Computed values

compound & space group & functional & remark & net magnetic moment μ [μB/atom] \\
\hline
(C$_4$H$_8$O$_4$)Cl$_2$ & P$\bar{1}$ & r2SCAN+D4 & - & 0.0 \\
Pb$_2$SiO$_4$ & Cc & DFT (PBE) & - & 0.0 \\
FePdCu & Imm2 & DFT (r2SCAN) & - & 1.2 \\
ScCrN2 & R-3m & DFT (PBE) & - & 0.0 \\
NpSe$_3$ & P2$_1$/m & DFT (r2SCAN) & the magnetic order is undecided & 0.0 \\
PbBiO$_2$Br & P4/mmm & r2SCAN+rVV10 & - & 0.0 \\
URhIn4Ga & P4/mmm & DFT (r2SCAN) & - & 0.0 \\
PtOF$_2$ & Cmc2$_1$ & r2SCAN+D4 & - & 0.0 \\
ordered Ge$_2$I$_{0.5}$Cl$_{0.5}$ & P3m1 & r2SCAN+D4 & - & 0.0 \\
ordered Mg$_{0.4}$Zn$_{1.6}$IrPt & P4/mmm & DFT (r2SCAN) & - & 0.0 \\
LuZrOsZn & P4/nmm & DFT (r2SCAN) & - & 0.0 \\
Ba$_3$Ca$_2$Ti$_2$O$_9$ & R$\bar{3}$m & DFT (r2SCAN) & - & 0.0 \\
TiFeNi2 & P4/mmm & DFT (r2SCAN) & - & 0.5 \\
AlB2 & P6/mmm & DFT (r2SCAN) & - & 0.0 \\
HfPt$_4$Cu & P4/mmm & DFT (PBE) & - & 0.0 \\
Lu$_2$CoRuO$_6$ & P2$_1$/m & r2SCAN+U & - & 0.0 \\
monoclinic perovskite BiScO$_3$ & - & DFT (r2SCAN) & - & 0.0 \\
Lu$_4$In$_2$O & I4/mmm & DFT (r2SCAN) & - & 0.0 \\
LiTi$_2$Al & Fm$\bar{3}$m & DFT (PBE) & - & 0.0 \\
Rb2OsO4 & Cmc21 & DFT (r2SCAN) & - & 0.0 \\
Ag2Ta4O11 & C2 & DFT (r2SCAN) & - & 0.0 \\
cubic perovskite CsYbF$_3$ & Pm$\bar{3}$m & r2SCAN+rVV10 & - & 0.0 \\
Li$_2$Co$_5$O$_8$ & C2/m & r2SCAN+U & - & 0.0 \\
LiTa3H8 & Pm-3m & DFT (r2SCAN) & - & 0.0 \\
Cs$_2$AgCoCl$_6$ & Fm$\bar{3}$m & r2SCAN+rVV10 & - & 0.0 \\
RbSnCl$_3$ & R3m & DFT (r2SCAN) & - & 0.0 \\
CoTi2O5 & Cmcm & r2SCAN+U & - & 0.0 \\
LaGaSi & I4$_1$md & DFT (PBE) & - & 0.0 \\
YScPd & Pnma & DFT (PBEsol) & - & 0.0 \\
ordered Mg$_{2.5}$Zn$_{0.5}$As$_2$ & P3m1 & r2SCAN+rVV10 & - & 0.0 \\
FrAuO2 & Cmcm & DFT (r2SCAN) & - & 0.0 \\
Sr2BiAlO6 & C2/m & DFT (r2SCAN) & - & 0.0 \\